crystal	symmetry	case	theory	remark	result
Y3VO6	R3	-	hybrid DFT (HSE06)	doubtful: the run may have ended in a false, metastable or unconverged electronic or spin state	theoretical bandgap energy 0.00 eV
Ag2 Ga2 S5 Zn1	Cm	-	PET-MAD-S 1.6 (machine-learned potential)	-	bulk modulus B_0 64 GPa
Cu1 Mo2 O8 Zn1	P-1	under an applied pressure of 8 GPa	DFT (PBEsol)	-	mean atomic volume 10.4 Å3/atom
Sr2SH2	P-3m1	+4.5% shear strain between [1-100] and [0001]	PET-MAD-S 1.6 (machine-learned potential)	-	E(ε) − E(0) 4.867 meV/atom; shear stress component 1.631 GPa
Cs3 Nb1 O4	Imm2	+1.5% equibiaxial strain in (001), other strain components zero	DFT (PBEsol)	-	electron effective mass 0.53 mₑ
Al2 La1 O6 Ti1	P-3m1	-	MACE-MPA-0 (machine-learned potential)	-	bulk modulus B_0 153 GPa
Ge1 Ti2	I4/mcm	-	PBEsol+DMFT	-	highest long-lived on-site d-electron moment in the paramagnetic (PM) phase 0.108 μB; maximum equal-time d-shell moment 1.651 μB; quasiparticle mass enhancement 1.183
Ag1 Al4 Co1 Pt2	Cmmm	-	SG4	-	near-Fermi-level density of states (DOS, window half-width ≈ 0.2 eV) 0.367 states/eV per atom
S2 Sn1 Zn1	P-3m1	-	PET-OMat-S (machine-learned potential)	-	Hill shear modulus 17.56 GPa; Hill Young's modulus E_H 48.25 GPa; stiffness matrix element C11 93.46 GPa; stiffness matrix element C12 40.81 GPa; stiffness matrix element C13 42.07 GPa; stiffness matrix element C33 146.7 GPa
C8H6Se2	P21/c	under an applied pressure of 2 GPa	HSE06+D3	doubtful: two programs disagree under rVV10	electron effective mass 1.71 mₑ
N6 Sc8 Zr1	R-3	under an applied pressure of 1.5 GPa	DFT (r2SCAN)	-	length of lattice vector a 5.557 Å; c-axis lattice parameter 23.67 Å; ρ 4.210 g cm⁻³; mean nearest-neighbor separation 2.189 Å; shortest center-to-vertex distance in the Zr coordination polyhedron 2.290 Å; largest Zr–ligand distance in the first coordination shell 2.290 Å
Ga1 S2 Sc4 Se1	P2/m	-	SevenNet-l3i5 (machine-learned potential)	-	Hill shear modulus 37.62 GPa; Hill Young's modulus E_H 98.93 GPa; Voigt-Reuss-Hill Poisson ratio ν_VRH 0.315; polycrystalline longitudinal elastic wave velocity v_l 5.788 km/s; transverse elastic wave velocity in the polycrystal 3.009 km/s; Debye temperature Θ_D from the average sound velocity 371.7 K
As1 In2 Sb1	P-4m2	+1% strain applied along the [110] axis	DFT (LDA)	-	E(ε) − E(0) 0.311 meV/atom; σ (uniaxial, tension positive) 0.385 GPa
Al6 As6 B1 Sb1	R3m	using the BAl6P6Sb cell parameters	hybrid DFT (HSE06)	-	theoretical bandgap energy 0.00 eV
Cd4 S1 Se2 Te1	P-4m2	-	DFT (PBEsol)	-	enthalpy of formation -0.51 eV atom⁻¹
Pb3 S2 Sn3 Te4	P4mm	-	MACE-MPA-0 (machine-learned potential)	-	mean atomic volume 31.7 Å3/atom
α-PbO	P4/nmm	+2.25% shear strain between [100] and [001]	HISS	-	electron effective mass 0.33 mₑ
Ba3 Mn2 O3 S4	P63	using the Ba3V2O3S4 cell parameters	DFT (r2SCAN)	-	total magnetic moment per atom 0.50 μ_B/atom
As1 Sb1 Sc2	R-3m	-	DFT (r2SCAN)	-	ρ 5.186 g cm⁻³; mean nearest-neighbor separation 2.804 Å; length of lattice vector a 3.996 Å; c-axis lattice parameter 19.91 Å; minimum distance from Sc to any other atom 2.764 Å
CaRhCoP2	I-4m2	+1.5% biaxial strain in the (100) plane, other dimensions held	DFT (r2SCAN)	-	near-Fermi-level density of states (DOS, window half-width ≈ 0.2 eV) 0.468 states/eV per atom; electron spin polarization in an energy window around E_F 28.50 %; highest spin moment of any atom 1.036 μB
h-tungsten trioxide	P6/mmm	-	MS-PBEl	doubtful	hole conductivity effective mass (directional harmonic mean) 1.846 mₑ
chromium(II) sulfide	P63/mmc	+2.4% isotropic strain within the (0001) plane	BEEF-vdW	-	E(ε) − E(0) 5.192 meV/atom; average in-plane normal stress (+ tensile, − compressive) 2.173 GPa
InAl4PSb4	I-4	-	TASK	-	hole conductivity effective mass (directional harmonic mean) 0.271 mₑ
Al2 Mn1 O6 Ti1	R3	-0.5% isotropic strain within the (0001) plane	PBEsol+DMFT	not the ground state	highest long-lived on-site d-electron moment in the paramagnetic (PM) phase 4.817 μB; maximum equal-time d-shell moment 4.835 μB